DFT results

compound	space group	system	method	shortest O-Cu distance [Å]
cubic copper	Fm3̄m	F-O pair (F on Cu's site and interstitial O), 108-site supercell, pair separation 3.26 Å, 1 common host neighbor, O coordinated by 6 Cu	r2SCAN	1.92